Simulation summary

Task: estimate the r2SCAN+rVV10 result for RbYBe₂Br₈ in R-3.
Answer: DOS effective mass m_d* of the conduction band 8.4 m0, effective conduction band density of states (300 K) 6.1e+20 cm^-3, splitting between the lowest and second-lowest conduction bands 0.00 eV, effective hole mass 4.7 m0, hole DOS effective mass 8.2 m0 and effective density of states for holes at T = 300 K 5.9e+20 cm^-3

Task: estimate the DFT-r2SCAN result for CrVSe3 in P21/m.
Answer: DOS effective mass m_d* of the conduction band 3.4 m0, effective conduction band density of states (300 K) 1.6e+20 cm^-3, CB1–CB2 separation within the CBM spin channel 0.05 eV, effective hole mass 1.6 m0, hole DOS effective mass 1.3 m0 and effective density of states for holes at T = 300 K 3.7e+19 cm^-3

Task: estimate the DFT-r2SCAN result for Sr₂CeO₄ in Pbam.
Answer: DOS effective mass m_d* of the conduction band 24 m0, effective conduction band density of states (300 K) 3e+21 cm^-3, splitting between the lowest and second-lowest conduction bands 0.00 eV, effective hole mass 5.0 m0, hole DOS effective mass 4.2 m0 and effective density of states for holes at T = 300 K 2.1e+20 cm^-3

Task: estimate the DFT-r2SCAN result for BaPtO₃ in P6₃mc.
Answer: DOS effective mass m_d* of the conduction band 8.4 m0, effective conduction band density of states (300 K) 6.1e+20 cm^-3, splitting between the lowest and second-lowest conduction bands 0.00 eV, effective hole mass 3.1 m0, hole DOS effective mass 8.4 m0 and effective density of states for holes at T = 300 K 6.1e+20 cm^-3

Q: What does DFT-r2SCAN give for NaAg₂(HF₂)F₂ in Fmm2?
A: The DOS effective mass m_d* of the conduction band is 0.55 m0, the effective conduction band density of states (300 K) is 1e+19 cm^-3, the effective hole mass is 2.3 m0, the hole DOS effective mass is 4.2 m0, the effective density of states for holes at T = 300 K is 2.1e+20 cm^-3 and the energy spacing of the two uppermost valence bands is 0.22 eV.

Task: estimate the DFT-r2SCAN result for KNaYF₅ in C2/c.
Answer: DOS effective mass m_d* of the conduction band 0.63 m0, effective conduction band density of states (300 K) 1.3e+19 cm^-3, splitting between the lowest and second-lowest conduction bands 1.75 eV, effective hole mass 24 m0, hole DOS effective mass 19 m0 and effective density of states for holes at T = 300 K 2e+21 cm^-3

Task: estimate the DFT-r2SCAN result for KMoO3F in P21/m.
Answer: DOS effective mass m_d* of the conduction band 16 m0, effective conduction band density of states (300 K) 1.5e+21 cm^-3, splitting between the lowest and second-lowest conduction bands 0.00 eV, effective hole mass 12 m0, hole DOS effective mass 25 m0 and effective density of states for holes at T = 300 K 3.2e+21 cm^-3

Task: estimate the DFT-r2SCAN result for KTlSeO₃ in P-3m1.
Answer: DOS effective mass m_d* of the conduction band 1.7 m0, effective conduction band density of states (300 K) 5.6e+19 cm^-3, splitting between the lowest and second-lowest conduction bands 0.64 eV, effective hole mass 1.5 m0, hole DOS effective mass 6.3 m0 and effective density of states for holes at T = 300 K 4e+20 cm^-3

Task: estimate the r2SCAN+U result for Co2MnFe3(PO4)6 in R3.
Answer: DOS effective mass m_d* of the conduction band 9.5 m0, effective conduction band density of states (300 K) 7.3e+20 cm^-3, CB1–CB2 separation within the CBM spin channel 0.05 eV, absolute energy difference between the majority- and minority-spin conduction band edges 1.21 eV, effective hole mass 6.8 m0 and hole DOS effective mass 5.2 m0

Task: estimate the DFT-r2SCAN result for ScSnF5 in C2/c.
Answer: DOS effective mass m_d* of the conduction band 1.3 m0, effective conduction band density of states (300 K) 3.5e+19 cm^-3, splitting between the lowest and second-lowest conduction bands 0.62 eV, effective hole mass 2.1 m0, hole DOS effective mass 2.4 m0 and effective density of states for holes at T = 300 K 9.5e+19 cm^-3

Q: What does DFT-r2SCAN give for PbCdOS in P6₃mc?
A: The DOS effective mass m_d* of the conduction band is 0.44 m0, the effective conduction band density of states (300 K) is 7.2e+18 cm^-3, the splitting between the lowest and second-lowest conduction bands is 0.49 eV, the effective hole mass is 1.3 m0, the hole DOS effective mass is 4.5 m0 and the effective density of states for holes at T = 300 K is 2.4e+20 cm^-3.

Task: estimate the r2SCAN+rVV10 result for PbGaBrCl₂ in P2₁/m.
Answer: DOS effective mass m_d* of the conduction band 0.64 m0, effective conduction band density of states (300 K) 1.3e+19 cm^-3, splitting between the lowest and second-lowest conduction bands 0.33 eV, effective hole mass 2.5 m0, hole DOS effective mass 3.4 m0 and effective density of states for holes at T = 300 K 1.6e+20 cm^-3

Q: What does r2SCAN+rVV10 give for C₇H₉AuN₄S₂ in P-1?
A: The DOS effective mass m_d* of the conduction band is 4.8 m0, the effective conduction band density of states (300 K) is 2.6e+20 cm^-3, the splitting between the lowest and second-lowest conduction bands is 0.01 eV, the effective hole mass is 0.72 m0, the hole DOS effective mass is 1.9 m0 and the effective density of states for holes at T = 300 K is 6.5e+19 cm^-3.

Q: What does r2SCAN+rVV10 give for C₆H₈O₂ in C2/m?
A: The DOS effective mass m_d* of the conduction band is 1.1 m0, the effective conduction band density of states (300 K) is 3.1e+19 cm^-3, the splitting between the lowest and second-lowest conduction bands is 0.14 eV, the effective hole mass is 9.9 m0, the hole DOS effective mass is 16 m0 and the effective density of states for holes at T = 300 K is 1.6e+21 cm^-3.

Q: What does r2SCAN+rVV10 give for C₈H₄N₂ in Pmn2₁?
A: The DOS effective mass m_d* of the conduction band is 5.0 m0, the effective conduction band density of states (300 K) is 2.8e+20 cm^-3, the splitting between the lowest and second-lowest conduction bands is 0.00 eV, the effective hole mass is 3.2 m0, the hole DOS effective mass is 6.5 m0 and the effective density of states for holes at T = 300 K is 4.2e+20 cm^-3.

Task: estimate the DFT-r2SCAN result for Cs₂RbAuF₆ in Fm-3m.
Answer: DOS effective mass m_d* of the conduction band 31 m0, effective conduction band density of states (300 K) 4.4e+21 cm^-3, CB1–CB2 separation within the CBM spin channel 0.00 eV, hole DOS effective mass 38 m0, effective density of states for holes at T = 300 K 5.9e+21 cm^-3 and VB1–VB2 splitting in the spin channel of the VBM 0.00 eV

Task: estimate the DFT-r2SCAN result for Cu3SbS3 in P21/c.
Answer: DOS effective mass m_d* of the conduction band 2.8 m0, effective conduction band density of states (300 K) 1.2e+20 cm^-3, splitting between the lowest and second-lowest conduction bands 0.00 eV, effective hole mass 0.91 m0, hole DOS effective mass 1.0 m0 and effective density of states for holes at T = 300 K 2.5e+19 cm^-3

Task: estimate the r2SCAN+rVV10 result for C₂₀H₂₄N₄O₈ in P-1.
Answer: DOS effective mass m_d* of the conduction band 9.1 m0, effective conduction band density of states (300 K) 6.9e+20 cm^-3, splitting between the lowest and second-lowest conduction bands 0.41 eV, effective hole mass 3.3 m0, hole DOS effective mass 4.1 m0 and effective density of states for holes at T = 300 K 2.1e+20 cm^-3

Task: estimate the r2SCAN+rVV10 result for cattiite (Mg₃(PO₄)₂·22H₂O).
Answer: DOS effective mass m_d* of the conduction band 0.51 m0, effective conduction band density of states (300 K) 9.2e+18 cm^-3, splitting between the lowest and second-lowest conduction bands 0.50 eV, hole DOS effective mass 23 m0, effective density of states for holes at T = 300 K 2.8e+21 cm^-3 and energy spacing of the two uppermost valence bands 0.00 eV

Q: What does r2SCAN+rVV10 give for C₁₂H₁₁BrO₂ in P2₁?
A: The DOS effective mass m_d* of the conduction band is 2.1 m0, the effective conduction band density of states (300 K) is 7.5e+19 cm^-3, the splitting between the lowest and second-lowest conduction bands is 0.02 eV, the effective hole mass is 5.4 m0, the hole DOS effective mass is 7.2 m0 and the effective density of states for holes at T = 300 K is 4.8e+20 cm^-3.

Task: estimate the DFT-r2SCAN result for Aurivillius-phase SrBi₂Ta₂O₉ in Cmc2₁.
Answer: DOS effective mass m_d* of the conduction band 1.2 m0, effective conduction band density of states (300 K) 3.3e+19 cm^-3, splitting between the lowest and second-lowest conduction bands 0.07 eV, effective hole mass 3.9 m0, hole DOS effective mass 9.1 m0 and effective density of states for holes at T = 300 K 6.9e+20 cm^-3

Q: What does r2SCAN+U give for K₂Ni₂Mo₃O₁₂ in P2₁/c?
A: The DOS effective mass m_d* of the conduction band is 5.3 m0, the effective conduction band density of states (300 K) is 3.1e+20 cm^-3, the CB1–CB2 separation within the CBM spin channel is 0.00 eV, the absolute energy difference between the majority- and minority-spin conduction band edges is 0.10 eV, the hole DOS effective mass is 11 m0 and the effective density of states for holes at T = 300 K is 9.4e+20 cm^-3.

Task: estimate the r2SCAN+rVV10 result for CsErSnI6 in P312.
Answer: DOS effective mass m_d* of the conduction band 2.6 m0, effective conduction band density of states (300 K) 1.1e+20 cm^-3, splitting between the lowest and second-lowest conduction bands 0.18 eV, effective hole mass 4.5 m0, hole DOS effective mass 4.7 m0 and effective density of states for holes at T = 300 K 2.6e+20 cm^-3

Task: estimate the DFT-r2SCAN result for RaYbSi₄N₇ in P6₃mc.
Answer: DOS effective mass m_d* of the conduction band 17 m0, effective conduction band density of states (300 K) 1.8e+21 cm^-3, CB1–CB2 separation within the CBM spin channel 0.00 eV, effective hole mass 2.4 m0, hole DOS effective mass 6.2 m0 and effective density of states for holes at T = 300 K 3.9e+20 cm^-3